First-principles data

Formula, Space group, Case, Functional, Remark, Result
monoclinic C3H9Cl3GaOP, "Cc, No. 9", -, r²SCAN+rVV10 and r²SCAN, -, elastic constant (C44) 5.7 GPa; elastic constant (C55) 10.7 GPa; elastic constant (C66) 2.6 GPa; elastic constant (C15) -4.0 GPa; elastic constant (C25) 2.2 GPa; elastic constant (C35) -4.6 GPa
hexagonal YGaO3, "P6_3cm, No. 185", -, r2SCAN, signs depend on the cell's orientation, piezoelectric strain coefficient (d15) 0.6 pC/N; piezoelectric strain coefficient (d31) -0.3 pC/N; piezoelectric strain coefficient (d33) 0.5 pC/N
orthorhombic BaLaAgS3, "Pnma, No. 62", for T = 600 K, r²SCAN+rVV10, -, frequency below which heat is carried in 100 nm grains (50%) 49 cm-1; frequency below which heat is carried in 100 nm grains (90%) 119 cm-1
orthorhombic K2InMoF6, "Pmmn, No. 59", -, r²SCAN+U+rVV10, -, net magnetic moment 0.30 μB/atom